- Rh9FeNb2 [P4/mmm], iron-site manganese, 1 out of 4: DFT (PBEsol) lattice constant a 3.820 Å, lattice constant c 11.42 Å, mean distance from the doped site to its 12 nearest neighbours 2.679 Å, change in volume per atom 0.079 %
- Sn4PbMgSe6 [P2/m]: DFT (r2SCAN) lattice constant a 7.374 Å, lattice constant b 4.223 Å, lattice constant c 10.30 Å
- Bi4Rh2Mg [R-3m]: DFT (r2SCAN) lattice constant a 4.523 Å, lattice constant c 28.97 Å, density 10.35 g/cm³, mean distance to the nearest neighbour 2.790 Å, shortest distance between two atoms 2.736 Å
- SrLi2GeS4 [I-42m]: DFT (PBEsol) lattice constant a 6.524 Å, lattice constant c 7.671 Å, density 3.075 g/cm³, mean distance to the nearest neighbour 2.381 Å, shortest distance between two atoms 2.219 Å; vs expt.: a = 6.542, c = 7.751 Å (tetragonal), density = 3.027 g/cm³ (tetragonal, X-ray density)
- β-gallium(III) selenide, gallium-site cadmium (site 2 of 2), 1 out of 20: DFT (r2SCAN) lattice constant a 6.750 Å, lattice constant b 11.85 Å, lattice constant c 6.670 Å, mean distance from the doped site to its 4 nearest neighbours 2.637 Å, change in volume per atom 0.592 %
- RhV2C [R3m]: DFT (r2SCAN) lattice constant a 2.858 Å, lattice constant c 19.35 Å, density 7.891 g/cm³, mean distance to the nearest neighbour 2.162 Å, shortest distance between two atoms 2.002 Å
- Si2CN4 [Aea2], silicon-site manganese, 25% Mn substitution: hybrid DFT (HSE06) lattice constant a 5.554 Å, lattice constant b 13.99 Å, lattice constant c 4.876 Å, mean distance from the doped site to its 4 nearest neighbours 1.852 Å, change in volume per atom 1.151 %
- Ga3Zn4CuLa2 [C222]: DFT (r2SCAN) lattice constant a 6.056 Å, lattice constant b 6.073 Å, lattice constant c 10.42 Å